DFT results

## SiO2(101) surface (α-cristobalite) bearing 4.9 OH/nm² as single silanols, reaction O-Mn(iPr-amd)* + H2 → O-MnH* + HiPr-amd (co-reactant's ligand exchange; following O-H* + Mn(iPr-amd)2 → O-Mn(iPr-amd)* + HiPr-amd; the grafted Mn is bonded to one O and one OH of the surface; iPr-amd = N,N'-diisopropylacetamidinato), 1.63 nm² supercell
ωB97M-V//r2SCAN+rVV10 results
remark: r2SCAN+rVV10 missed its lab check on barriers; a lower path may exist
transition-state energy relative to the adsorbed state: 1.20 eV
transition-state energy relative to the separated reactants: 1.09 eV
reverse reaction barrier relative to the adsorbed product state: 1.12 eV
E_a,overall incl. desorption (largest energy increase from any state to a later one): 1.57 eV